{"compound": "Ca2AuN", "space_group": "Cmcm", "system": "holes", "method": "r²SCAN+SOC", "remark": "The undoped crystal's own electrons and holes change the coefficient by 10 μV/K or more up to 10²⁰ per cm³ at 300 K, up to 10²⁰ at 600 K and up to 10²¹ at 900 K, and the second set's often at heavier doping and lower temperature too. Those values, of which some even have their sign reversed, hang on the overlap, and on giving electrons and holes the same relaxation time. r2SCAN can close a real gap. HSE06 gives these bands no gap", "Seebeck coefficient at 300 K (doping 1e+18 per cm³) [μV/K]": 23, "Seebeck coefficient at 300 K (doping 1e+19 per cm³) [μV/K]": 27, "Seebeck coefficient at 300 K (doping 1e+20 per cm³) [μV/K]": 53, "Seebeck coefficient at 300 K (doping 1e+21 per cm³) [μV/K]": 16}
{"compound": "Zn2InSbO6", "space_group": "R3", "method": "r2SCAN", "strongest infrared line [cm-1]": 412, "strongest infrared line's intensity [km/mol]": 2205, "total infrared intensity [km/mol]": 6679, "highest polar longitudinal frequency [cm-1]": 706}